Formula; Space group; System; Method; Density of states N(E) averaged over approximately EF ± 0.4 eV [states/eV per atom]
Ti4ZnInN2; P-6m2, hexagonal; neutral antisite titanium on the indium sublattice (TiIn), 32-atom cell; DFT (PBEsol); 0.613
MgAu5Cu4; P4/mmm, tetragonal; neutral antisite copper on the magnesium sublattice (CuMg), 40-atom cell; DFT (r2SCAN); 0.278